Simulation summary

crystal; space group; system; functional; remark; result
near-surface outward diffusion of atomic B in the Al-terminated RuAl(100) slab; -; θ_B = 1.4 nm⁻², IS: lowest subsurface minimum at depth ≤ 2.15 Å, FS: lowest on-surface minimum; BEEF-vdW on rescaled rev-vdW-DF2 geometries; "not checked against measurements; metastable, as a structure with a displaced host atom lies lower"; overall barrier (without zero-point energy) 0.95 eV
gas-phase dissociative electron attachment e⁻ + GaH(NMe2) → GaH + NMe2⁻; -; -; PBE0-D3(BJ)//ωB97X-D3(BJ); not checked against measurements; thermochemical threshold energy at 0 K 1.23 eV
amorphous indium-zinc oxide (1:1 In:Zn); -; O atom (bonded to 1 In and 3 Zn at 1.93 to 2.22 Å), pristine structure from quench run 3; r2SCAN; "such values missed their lab check; a learned potential made the glass"; "quadrupole coupling C_Q of ¹⁷O -1.49 MHz; field-gradient asymmetry η 0.29"
amorphous mixed oxide of indium, gallium and zinc in the atomic proportions 3:1:2; -; "In atom (bonded to 6 O; 2.57 Å from the defect) at an O vacancy (charge 0; the missing O was bonded to 3 In; nearest metals In at 1.3 Å, In at 1.9 Å, In at 2.6 Å, In at 3.6 Å and Zn at 3.8 Å)"; r2SCAN; "not checked against measurements; a learned potential made the glass; with the core hole its sign may differ"; "initial-state In 1s binding-energy shift (relative to its element's mean in the defect-free film) 0.52 eV; initial-state In 1s binding-energy shift (relative to the same atom without the defect) 0.61 eV"
polar orthorhombic (Pca21) ZrO2 with Gd on 6.25% of the cation sites, Ga on 6.25% of the cation sites and compensating vacancies on 3.12% of the O sites; -; stress-free, one quasi-random Zr28Gd2Ga2O62 cell, single domain, axis 1 the long one and 3 along the polarization as counted from fluorite; r²SCAN+rVV10; "not checked against measurements; uncertain, as one strain is very soft"; "piezoelectric constant d31 21.4 pm/V; piezoelectric constant d32 -22.0 pm/V; piezoelectric constant d15 16.5 pm/V; piezoelectric constant d24 22.4 pm/V"
HF-assisted hydrolysis of the Ge–F bond of [GeF4-F]⁻ in aqueous solution; -; associative pathway, 3 additional explicit waters, etchant concentration 1 mol/L; PBE0-D3(BJ)/SMD//B3LYP-D4; "this method missed its lab check; the change with temperature is unreliable"; log10 of the Eyring rate per bond in s⁻¹ (80 °C, 1 mol/L of etchant) 4.4
a-Ga2O3; -; "O atom (neighbours Ga at 1.82 Å (which has 4 O), Ga at 1.86 Å (5 O), Ga at 2.29 Å (5 O); 2.46 Å from the defect) at an O vacancy (charge +1; the missing O was bonded to 3 Ga; nearest metals Ga at 1.7 Å, Ga at 2.0 Å, Ga at 2.8 Å, Ga at 3.1 Å and Ga at 3.4 Å)"; r2SCAN; "a learned potential made the glass; it may ionize in a larger cell; this form is never the stable one in HSE06"; "net s spin on the atom (in its PAW sphere) 0.008 electrons; net p spin on the atom (in its PAW sphere) 0.037 electrons"
cubic NiSi2; Fm-3m, #225; freestanding 2.87 nm thick membrane with (100) surface orientation, made, 21 atomic planes thick, silicon outermost on each side; PBEsol on rescaled r²SCAN geometries; -; density of states at the Fermi level 0.301 states/(eV atom)
dissociation of adsorbed CH4 into adsorbed CH3 and H on Mo(110); -; -; harmonic transition-state theory on RPBE//rev-vdW-DF2; -; "log10 of the forward rate constant in s⁻¹ (200 °C) 0.2; log10 of the forward rate constant in s⁻¹ (300 °C) 1.8; log10 of the forward rate constant in s⁻¹ (400 °C) 3.0; log10 of the backward rate constant in s⁻¹ (300 °C, per site at unit coverages) 1.3; log10 of the reaction probability per collision from the gas (300 °C) -11.2"
reaction ScCp2Cl* → Sc(cyclo[CCHCHCHCH])CpCl* + H* on Al/Sc-terminated Al3Sc(111); -; -; harmonic transition-state theory on RPBE//rev-vdW-DF2; -; "log10 of the forward rate constant in s⁻¹ (200 °C) 2.3; log10 of the forward rate constant in s⁻¹ (300 °C) 4.0; log10 of the forward rate constant in s⁻¹ (400 °C) 5.3; log10 of the backward rate constant in s⁻¹ (300 °C, per site at unit coverages) 1.6; log10 of the reaction probability per collision from the gas (300 °C) -12.7"
α-cristobalite SiO2(101) with 4.9 single silanols per nm²; -; band of the Hf-O stretch of O bonded to C and Hf (2 modes per cell) at the reacting site after the step O-H* + Hf(OMe)4 → O-Hf(OMe)3* + MeOH, 1.6 nm² cell; PBEsol; "such values missed their lab check in r2SCAN+rVV10; the product may have lower forms; less sure, as it couples to atoms that were held"; harmonic wavenumber (intensity-weighted mean) 475 cm-1
amorphous indium-gallium oxide (2:1 In:Ga); -; "O atom (bonded to 2 In and 2 Ga; 3.84 Å from the defect) at interstitial H (charge -1; as a hydroxyl; nearest metals Ga at 2.3 Å, In at 2.6 Å, Ga at 2.7 Å, In at 3.0 Å and Ga at 3.5 Å)"; r2SCAN; "not checked against measurements; a learned potential made the glass; it may ionize in a larger cell; metals trap two of the electrons, and in HSE06 such forms are almost never as stable as charge +1; includes a lasting rearrangement of the glass; without the cell's charged background, about 0.2 eV higher per unit of positive charge; with the core hole its sign may differ"; "initial-state O 1s binding-energy shift (relative to its element's mean in the defect-free film) 0.60 eV; initial-state O 1s binding-energy shift (relative to the same atom without the defect) -0.13 eV"